LaFeSi [P4/nmm] / vdW-DF-cx / V/N 19.3 Å3/atom